Computed values

We ran r2SCAN on an O atom (bonded to 3 Ga; 3.47 Å from the defect) at an O vacancy (charge +2; the missing O was bonded to 3 Ga; nearest metals Ga at 2.2 Å, Ga at 2.4 Å, Ga at 2.7 Å, Ga at 3.4 Å and Ga at 3.5 Å) in amorphous Ga₂O₃ (remark: such values missed their lab check; a learned potential made the glass) and found that its electric quadrupole coupling constant C_Q of the O-17 nucleus is 6.15 MHz and its asymmetry parameter η of the electric field gradient tensor is 0.13.
We ran LAK on r2SCAN geometries on an O atom (bonded to 1 In, 1 Ga and 1 Zn at 1.85 to 2.02 Å) in amorphous InGaZnO₄ with a low mass density of 4.75 g cm⁻³ (quenched, defect-free, sample ID 6) (remark: such values missed their lab check; a learned potential made the glass) and found that its electric quadrupole coupling constant C_Q of the O-17 nucleus is 4.96 MHz.
When an O atom (bonded to 2 Ga and 2 Zn at 1.86 to 2.14 Å) in amorphous In-Ga-Zn-O (In:Ga:Zn = 1:1:2) (quenched, defect-free, sample ID 3) is calculated with HSE06 on r2SCAN geometries (remark: such values missed their lab check; a learned potential made the glass), the electric quadrupole coupling constant C_Q of the O-17 nucleus is 3.31 MHz.
When an O atom (bonded to 1 Ga and 3 Zn; 2.70 Å from the defect) at an O vacancy (charge 0; the missing O was bonded to 1 In and 2 Ga; nearest metals Ga at 1.6 Å, Ga at 1.6 Å, In at 2.7 Å, Ga at 3.2 Å and Zn at 3.3 Å) in amorphous In-Ga-Zn-O (In:Ga:Zn = 2:1:2) is calculated with HSE06 on r2SCAN geometries (remark: such values missed their lab check; a learned potential made the glass; the sign means little, as η is near 1), the electric quadrupole coupling constant C_Q of the O-17 nucleus is -1.80 MHz.
We ran HSE06 on r2SCAN geometries on an O atom (bonded to 3 Ga; to 2 Ga without the defect; 2.62 Å from the defect) at an O vacancy holding one H (charge +1; as H on metal; the missing O was bonded to 3 Ga; nearest metals Ga at 1.8 Å, Ga at 2.0 Å, Ga at 2.0 Å, Zn at 3.2 Å and Ga at 3.4 Å) in amorphous Ga-Zn oxide (Ga:Zn = 5:1) (remark: such values missed their lab check; a learned potential made the glass; includes a lasting rearrangement of the glass) and found that its electric quadrupole coupling constant C_Q of the O-17 nucleus is 5.44 MHz.
When an O atom (bonded to 2 In and 1 Ga at 1.89 to 2.19 Å) in amorphous In-Ga oxide (In:Ga = 3:1) (defect-free, quenched sample 4) is calculated with HSE06 on r2SCAN geometries (remark: such values missed their lab check; a learned potential made the glass), the electric quadrupole coupling constant C_Q of the O-17 nucleus is 2.63 MHz.
We ran r2SCAN with semicore states on an O atom (bonded to 2 In and 2 Ga at 1.88 to 2.58 Å) in amorphous In-Ga-Zn-O (In:Ga:Zn = 3:1:2) (quenched, defect-free, sample ID 7) (remark: such values missed their lab check; a learned potential made the glass) and found that its electric quadrupole coupling constant C_Q of the O-17 nucleus is 3.68 MHz.
When an O atom (bonded to 1 In and 2 Ga; 3.49 Å from the defect) at an O vacancy holding one H (charge +1; as H on metal; the missing O was bonded to 1 In and 2 Ga; nearest metals Ga at 1.8 Å, In at 2.0 Å, Ga at 2.7 Å, Zn at 3.2 Å and In at 3.3 Å) in amorphous In-Ga-Zn-O (In:Ga:Zn = 2:1:1) is calculated with LAK on r2SCAN geometries (remark: such values missed their lab check; a learned potential made the glass), the electric quadrupole coupling constant C_Q of the O-17 nucleus is 4.37 MHz.
When an O atom (bonded to 4 In; 2.95 Å from the defect) (the lower in coupling of 2 such) at interstitial H (charge -1; as H on metal; nearest metals In at 1.8 Å, In at 1.9 Å, In at 2.8 Å, In at 2.9 Å and In at 3.5 Å) in amorphous In2O3 is calculated with HSE06 on r2SCAN geometries (remark: such values missed their lab check; a learned potential made the glass; usually not the lowest form at this charge), the electric quadrupole coupling constant C_Q of the O-17 nucleus is -2.08 MHz.
When an O atom (bonded to 3 In at 2.03 to 2.12 Å) in amorphous In-Ga-Zn-O (In:Ga:Zn = 10:1:1) (quenched, defect-free, sample ID 3) is calculated with LAK on r2SCAN geometries (remark: such values missed their lab check; a learned potential made the glass), the electric quadrupole coupling constant C_Q of the O-17 nucleus is -2.71 MHz.
We ran HSE06 on r2SCAN geometries on an O atom (bonded to 4 Zn; 2.68 Å from the defect) at interstitial H (charge -1; as H on metal; nearest metals Ga at 1.7 Å, Zn at 2.0 Å, Zn at 2.4 Å, Zn at 2.8 Å and Zn at 3.2 Å) in amorphous In-Ga-Zn-O (In:Ga:Zn = 2:1:3) (remark: such values missed their lab check; a learned potential made the glass; usually not the lowest form at this charge) and found that its electric quadrupole coupling constant C_Q of the O-17 nucleus is 2.05 MHz.
When an O atom (bonded to 2 In and 2 Ga; 3.61 Å from the defect) at interstitial H (charge -1; as a hydroxyl; nearest metals Ga at 2.3 Å, In at 2.6 Å, Ga at 2.7 Å, In at 3.0 Å and Ga at 3.5 Å) in amorphous In-Ga-O with In:Ga = 2:1 is calculated with HSE06 on r2SCAN geometries (remark: such values missed their lab check; a learned potential made the glass; it may ionize in a larger cell; metals trap two of the electrons, and in HSE06 such forms are almost never as stable as charge +1; includes a lasting rearrangement of the glass), the electric quadrupole coupling constant C_Q of the O-17 nucleus is -3.75 MHz.
When an O atom (bonded to 4 Zn; 3.04 Å from the defect) at interstitial H (charge +1; as a hydroxyl; nearest metals Zn at 2.5 Å, In at 2.5 Å, Zn at 2.8 Å, In at 2.8 Å and Zn at 2.8 Å) in amorphous In-Ga-Zn-O (In:Ga:Zn = 1:3:6) is calculated with HSE06 on r2SCAN geometries (remark: such values missed their lab check; a learned potential made the glass), the electric quadrupole coupling constant C_Q of the O-17 nucleus is 1.98 MHz.
We ran r2SCAN on an O atom (bonded to 2 In and 1 Ga; 3.12 Å from the defect) at interstitial H (charge -1; as a hydroxyl; nearest metals Zn at 2.3 Å, Ga at 2.5 Å, In at 2.5 Å, Zn at 2.7 Å and Ga at 2.8 Å) in amorphous In-Ga-Zn-O (In:Ga:Zn = 4:1:1) (remark: such values missed their lab check; a learned potential made the glass; it may ionize in a larger cell; metals trap two of the electrons, and in HSE06 such forms are almost never as stable as charge +1) and found that its electric quadrupole coupling constant C_Q of the O-17 nucleus is 3.83 MHz and its asymmetry parameter η of the electric field gradient tensor is 0.58.
We ran r2SCAN on an O atom (bonded to 3 Ga; 2.88 Å from the defect) at an O vacancy holding two H (charge 0; as two H on metals; the missing O was bonded to 3 Ga; nearest metals Ga at 1.9 Å, Ga at 2.0 Å, Ga at 2.4 Å, Ga at 3.3 Å and Ga at 3.4 Å) in amorphous Ga-Zn oxide (Ga:Zn = 2:1) (remark: such values missed their lab check; a learned potential made the glass) and found that its electric quadrupole coupling constant C_Q of the O-17 nucleus is 6.25 MHz and its asymmetry parameter η of the electric field gradient tensor is 0.34.
When an O atom (bonded to 1 In and 3 Zn; 2.84 Å from the defect) at an O vacancy holding one H (charge +1; as H on metal; the missing O was bonded to 1 In and 3 Zn; nearest metals Zn at 1.9 Å, Zn at 2.0 Å, In at 2.3 Å, Zn at 2.4 Å and Zn at 3.1 Å) in amorphous In-Zn-O with In:Zn = 1:3 is calculated with LAK on r2SCAN geometries (remark: such values missed their lab check; a learned potential made the glass), the electric quadrupole coupling constant C_Q of the O-17 nucleus is -2.23 MHz.
When an O atom (bonded to 1 Ga and 2 Zn; 1.63 Å from the defect) at interstitial H (charge -1; as a hydroxyl; nearest metals Ga at 2.4 Å, Zn at 2.5 Å, Zn at 2.5 Å, Zn at 2.6 Å and Zn at 3.0 Å) in amorphous Ga-Zn-O with Ga:Zn = 1:2 is calculated with r2SCAN (remark: such values missed their lab check; a learned potential made the glass; it may ionize in a larger cell; metals trap two of the electrons, and in HSE06 such forms are almost never as stable as charge +1), the electric quadrupole coupling constant C_Q of the O-17 nucleus is 3.59 MHz and the asymmetry parameter η of the electric field gradient tensor is 0.36.
When an O atom (bonded to 1 In and 2 Ga at 1.91 to 2.15 Å) in amorphous In-Ga-O with In:Ga = 1:1 (quenched, defect-free, sample ID 2) is calculated with HSE06 on r2SCAN geometries (remark: such values missed their lab check; a learned potential made the glass), the electric quadrupole coupling constant C_Q of the O-17 nucleus is 6.11 MHz.
We ran HSE06 on r2SCAN geometries on an O atom (bonded to 2 Ga; 2.74 Å from the defect) at an O vacancy (charge +2; the missing O was bonded to 3 Ga; nearest metals Ga at 2.5 Å, Ga at 2.6 Å, Ga at 2.8 Å, Zn at 3.5 Å and Ga at 3.6 Å) in amorphous In-Ga-Zn-O (In:Ga:Zn = 1:2:1) (remark: such values missed their lab check; a learned potential made the glass; includes a lasting rearrangement of the glass) and found that its electric quadrupole coupling constant C_Q of the O-17 nucleus is -6.97 MHz.
When an O atom (bonded to 1 In, 1 Ga and 2 Zn; 3.84 Å from the defect) at interstitial H (charge +1; as a hydroxyl; nearest metals Ga at 2.3 Å, Zn at 2.7 Å, In at 2.7 Å, Ga at 2.9 Å and In at 2.9 Å) in amorphous In-Ga-Zn-O (In:Ga:Zn = 1:3:2) is calculated with r2SCAN (remark: such values missed their lab check; a learned potential made the glass), the electric quadrupole coupling constant C_Q of the O-17 nucleus is 0.87 MHz and the asymmetry parameter η of the electric field gradient tensor is 0.50.
We ran HSE06 on r2SCAN geometries on an O atom (bonded to 2 In, 1 Ga and 1 Zn; 3.48 Å from the defect) at interstitial H (charge +1; as a hydroxyl; nearest metals Zn at 2.5 Å, In at 2.7 Å, Zn at 2.7 Å, In at 2.8 Å and Zn at 2.8 Å) in amorphous In-Ga-Zn-O (In:Ga:Zn = 3:1:1) (remark: such values missed their lab check; a learned potential made the glass) and found that its electric quadrupole coupling constant C_Q of the O-17 nucleus is 1.65 MHz.
When an O atom (bonded to 2 In, 1 Ga and 1 Zn; 3.24 Å from the defect) at an O vacancy (charge +2; the missing O was bonded to 2 In and 1 Ga; nearest metals In at 2.2 Å, Ga at 2.5 Å, Zn at 3.2 Å, Zn at 3.3 Å and In at 3.3 Å) in amorphous In-Ga-Zn oxide (In:Ga:Zn = 5:1:6) is calculated with LAK on r2SCAN geometries (remark: such values missed their lab check; a learned potential made the glass; includes a lasting rearrangement of the glass), the electric quadrupole coupling constant C_Q of the O-17 nucleus is 3.67 MHz.
We ran HSE06 on r2SCAN geometries on an O atom (bonded to 1 In, 1 Ga and 1 Zn; to 1 In, 1 Ga and 2 Zn without the defect; 3.66 Å from the defect) at interstitial H (charge -1; as a hydroxyl; nearest metals Zn at 2.3 Å, Zn at 2.4 Å, Ga at 2.7 Å, Zn at 2.7 Å and Ga at 2.7 Å) in amorphous In-Ga-Zn-O (In:Ga:Zn = 2:2:1) (remark: such values missed their lab check; a learned potential made the glass; the structure isn't a minimum in HSE06; metals trap two of the electrons, and in HSE06 such forms are almost never as stable as charge +1) and found that its electric quadrupole coupling constant C_Q of the O-17 nucleus is 6.13 MHz.
We ran r2SCAN on an O atom (bonded to 2 In and 1 Ga; 1.57 Å from the defect) at interstitial H (charge -1; as a hydroxyl; nearest metals Zn at 2.5 Å, Zn at 2.6 Å, Zn at 2.6 Å, In at 2.9 Å and In at 2.9 Å) in amorphous In-Ga-Zn-O (In:Ga:Zn = 5:1:3) (remark: such values missed their lab check; a learned potential made the glass; metals trap two of the electrons, and in HSE06 such forms are almost never as stable as charge +1; includes a lasting rearrangement of the glass; the sign means little, as η is near 1) and found that its electric quadrupole coupling constant C_Q of the O-17 nucleus is 3.45 MHz and its asymmetry parameter η of the electric field gradient tensor is 0.96.